DFT results

C6H6N2S (P21/c) by r2SCAN+rVV10 => theoretical least direct gap 2.47 eV
Sr2Si (P6_3/mmc) by r2SCAN => nearest neighbours (Sr–Si) 3.11 Å, nearest neighbours (Sr–Sr) 3.64 Å
NbVSn (I4mm) by r2SCAN => site moments (Nb) -0.30 μB, site moments (V) 0.65 μB
Rb2Tl2SnBr6 (C2/m) by r2SCAN+rVV10 => distance to the next valence band 0.68 eV
cryolite-type Na3ScF6 by r2SCAN => r2SCAN gap without the coupling 7.95 eV
La2Ag3AuSn4 (P-4m2) by r2SCAN => reflectance (450 nm) 54 %, reflectance (550 nm) 54 %, reflectance (633 nm) 54 %, reflectance (650 nm) 54 %
C20H14F4I2N4O2 (P-1) by r2SCAN+rVV10 shifted to the HSE06 gap => refractive index at long wavelengths 1.79, electronic permittivity 3.20, refractive index at 589 nm 1.84, birefringence at long wavelengths 0.304, birefringence at 589 nm 0.338, Abbe number 23
V5ZnAl4 (P4/mmm) by r2SCAN => mean Bader basin volume (V) 13.3 Å³, mean Bader basin volume (Zn) 15.9 Å³, mean Bader basin volume (Al) 15.2 Å³
(S8)3(AsI3) (R3m) by r2SCAN with spin–orbit coupling => valence spin splitting 0.00 meV, conduction spin splitting 0.00 meV
YCo3Al2 (P6/mmm) by r2SCAN => field gradient Vzz (Al) 3.25 ×10²¹ V/m², field gradient's asymmetry (Al) 0.86, quadrupole coupling size (Al) 11.5 MHz, highest NQR line (Al) 3.12 MHz
Ba2Au3Zn4Sn (P-4m2) by r2SCAN => absorption of a small sphere in water (400 to 700 nm) 20 μm²/μm³, absorption of a small sphere in water (700 to 1350 nm) 4.5 μm²/μm³
C12H25NO5 (P1) by HSE06 => theoretical band gap 6.51 eV
K2Ti2Sn2O7 (P-3m1) by r2SCAN => mean Bader charge (K) 0.87 e, mean Bader charge (Ti) 2.23 e, mean Bader charge (Sn) 1.33 e, mean Bader charge (O) -1.27 e
Sr2WN3 (C2/c) by r2SCAN => theoretical band gap with spin-orbit coupling 0.00 eV
K2TlRh3F12 (R-3m) by r2SCAN => electron mass (in the ab plane) 4.1 m_e
CaTiVIr2 (I-4m2) by r2SCAN => absorption of a small sphere in water (400 to 700 nm) 14 μm²/μm³, absorption of a small sphere in water (700 to 1350 nm) 6.7 μm²/μm³
ZrCo5P2 (Immm) by r2SCAN => volume 11.7 Å³/atom
PtAu(SO4)2 (C2/m) by r2SCAN => electron mass (at 3° from a) 1.8 m_e, electron mass (along b) 3.2 m_e, electron mass (at 3° from the normal to the ab plane) 19 m_e
SbBO3 (P2_1/c) by r2SCAN with spin–orbit coupling => valence spin splitting 0.00 meV, valence spin splitting coefficient α 0.00 eV Å, conduction spin splitting 0.00 meV, conduction spin splitting coefficient α 0.00 eV Å
K3Y3TiS8 (R-3m) by HSE06 => theoretical least direct gap 2.27 eV, theoretical band gap with spin-orbit coupling 2.24 eV
Sr3BiO6 (R-3) by r2SCAN => log moment slope with log volume 0.12, hydrostatic bulk modulus 84.2 GPa
Ba2ZnF8 (C2/m) by r2SCAN => nearest neighbours (Zn–F) 1.85 Å, nearest neighbours (F–F) 1.91 Å, nearest neighbours (Ba–F) 2.67 Å
RuOF (P2_1/c) by r2SCAN => formation energy -1.35 eV/atom
ordered Sr1.5Ca0.5PuN3 (C2/m) by r2SCAN => formation energy -1.20 eV/atom
Mg15Cu (P-6m2) by r2SCAN (remark: metallic, and in good metals electrons carry most of the heat) => bulk over shear modulus 1.82, longitudinal sound speed 5.95 km/s, transverse sound speed 3.35 km/s, mean sound speed 3.73 km/s, Debye temperature 400 K, minimum lattice thermal conductivity 0.91 W/(m K)
Mg3In2Sn2 (C2/m) by r2SCAN => resistivity times mean free path along worst axis 24.5 ×10⁻¹⁶ Ω m²
BaAuZn (P63/mmc) by r2SCAN => quadrupole coupling size (Zn) 24.1 MHz, highest NQR line (Zn) 7.24 MHz
Li2PaSn3Se6 (C2/m) by r2SCAN+rVV10 => mean Bader charge (Li) 0.91 e, mean Bader charge (Pa) 2.03 e, mean Bader charge (Sn) 0.97 e, mean Bader charge (Se) -1.13 e
Y3Mg2Pd3 (P6_3/mcm) by r2SCAN => unscreened plasma energy of free electrons 2.76 eV, lowest plasmon 11.54 eV, plasmonic quality −ε1/ε2 at 633 nm 0.50, sunlight absorbed by an opaque piece 37 %, daylight through a 10 nm film 35 %, width of hyperbolic range 0.00 eV
YMgAg4Al2 (R-3m) by r2SCAN => states at the Fermi level 0.43 per eV per atom
La2RuRh3 (P6_3/mmc) by r2SCAN => resistivity times mean free path along worst axis 40.2 ×10⁻¹⁶ Ω m²
PdZn8 (I4/mmm) by r2SCAN => mean Bader charge (Pd) -0.63 e, mean Bader charge (Zn) 0.08 e